{"formula": "Ge5Si3", "sg": "Cm, No. 8", "case": "-3% (001) biaxial strain", "xc": "Tersoff (force field)", "average volume per atom [Å³/atom]": 20.7}
{"formula": "HfSnS4", "sg": "P3m1", "case": "+1% biaxial strain in the (0001) plane", "xc": "PBE+D3(BJ)", "lattice parameter a [Å]": 3.671, "lattice parameter c [Å]": 11.60, "density ρ [g/cc]": 5.217, "mean nearest-neighbour distance [Å]": 2.568, "distance from hafnium to the closest atom in its first coordination shell [Å]": 2.555, "maximum first-shell Hf–neighbour separation r_max [Å]": 2.556}
{"formula": "Zr2SrBaO6", "sg": "Pmm2, No. 25", "case": "-0.75% (001) biaxial strain", "xc": "r2SCAN", "remark": "doubtful", "direction-averaged hole mass mh (harmonic mean) [m₀]": 1.320}
{"formula": "Mo4S6SeTe", "sg": "Pm, No. 6", "case": "applied [010]–[001] shear of +1.5%", "xc": "GFN1-xTB (tight binding)", "remark": "doubtful: it relaxed to a cell whose proportions differ from the given one's by over 8%", "electron band mass [m₀]": 0.85}
{"formula": "Ge2SeTe", "sg": "Pmn21, No. 31", "case": "applied [001]–[010] shear of +2.25%", "xc": "LDA", "electron band mass [m₀]": 0.31}
{"formula": "AuCs2AsCl6", "sg": "P4/mmm, No. 123", "xc": "PET-MAD-S 1.6 (machine-learned potential)", "average volume per atom [Å³/atom]": 29.0}
{"formula": "Ga2SeS", "sg": "R3m, No. 160", "xc": "PBE+D3(BJ)", "average volume per atom [Å³/atom]": 22.8}
{"formula": "W2MnSi", "sg": "Fm-3m, No. 225", "xc": "MACE-MPA-0 (machine-learned potential)", "remark": "not the ground state", "formation enthalpy [eV per atom]": 0.09}
{"formula": "HfGeNb2O8", "sg": "Pmm2", "xc": "PBE", "density of electronic states g(E) within roughly 0.4 eV on either side of the Fermi level [states/eV per atom]": 0.412}
{"formula": "NbTiN2", "sg": "R3m", "case": "on the lattice of HfTiN2", "xc": "PBE", "theoretical E_gap [eV]": 0.00}
{"formula": "Na2Mn2AsSb", "sg": "P4mm", "case": "+2.4% uniaxial strain along [110], other dimensions held", "xc": "PBEsol", "maximum local spin moment [μB]": 3.495, "strain energy per atom [meV atom⁻¹]": 2.459, "stress along the uniaxial loading direction (positive for tension) [GPa]": 1.625}
{"formula": "Hf2PbBaO6", "sg": "P4/mmm, No. 123", "case": "P = 5 GPa", "xc": "r2SCAN+rVV10", "theoretical E_gap [eV]": 4.04}
{"formula": "Al3Ga2P3As2", "sg": "R3m, No. 160", "case": "ε_[0001] = +0.75%, uniaxial", "xc": "PBE", "⟨ε⊥⟩ [%]": -0.139}
{"formula": "AgP2BiSe6", "case": "2D sheet", "xc": "revPBE+D3(BJ)", "remark": "doubtful", "ionization potential [eV]": 5.65}
{"formula": "Zr4SSeTe6", "case": "2D sheet", "xc": "PBE", "density of electronic states g(E) within roughly 0.2 eV on either side of the Fermi level [states/eV per atom]": 0.230}
{"formula": "1T-ZrSe2", "sg": "P-3m1", "measured": "band gap 1.1 eV (1T)", "xc": "rVV10", "theoretical E_gap [eV]": 0.23}